{"formula": "triclinic MgMn5O24P6Ti", "sg": "P1, no. 1", "xc": "r2SCAN+U", "depth of the other spin channel's band edge below the valence band maximum [eV]": 0.32, "width of the fully spin-polarized energy window above the CBM [eV]": 1.82}
{"formula": "monoclinic Cl6Cs2HoRb", "sg": "P21/c, no. 14", "xc": "r2SCAN+rVV10", "remark": "4f levels left out", "energy above the ground-state hull [meV atom⁻¹]": 15, "ρ_calc [g/cm^3]": 3.45}
{"formula": "triclinic F2K9O32Si12Sm3", "sg": "P-1, no. 2", "xc": "r2SCAN", "remark": "4f levels left out", "slope of Eg versus pressure [meV/GPa]": 53.9, "calculated slope of Eg versus the natural logarithm of volume [eV]": -2.96, "calculated slope of the minimum direct gap vs. ln(V/V0) [eV]": -2.94, "bulk modulus −V(∂P/∂V) [GPa]": 54.9}
{"formula": "BiNiO3", "sg": "P21/m", "xc": "r2SCAN+U", "energy above the ground-state hull [meV atom⁻¹]": 33, "ρ_calc [g/cm^3]": 9.06, "E_form (SOC) [eV/atom]": -1.086}
{"formula": "hexagonal LaMg15", "sg": "P-6m2, no. 187", "xc": "r2SCAN", "bulk modulus [GPa]": 37}
{"formula": "rhombohedral AgS3Sb2Te", "sg": "R-3m, no. 166", "xc": "r2SCAN+rVV10", "⟨ε2^inter⟩ (800–2500 nm)": 5.0}
{"formula": "tetragonal Ba2BeN2", "sg": "I4/mmm, no. 139", "xc": "HSE06", "calculated bandgap [eV]": 1.7}
{"formula": "Ca3Rh2Si4", "sg": "C2/m", "xc": "r2SCAN", "ρλ along the worst axis [×10⁻¹⁶ Ω m²]": 55.9}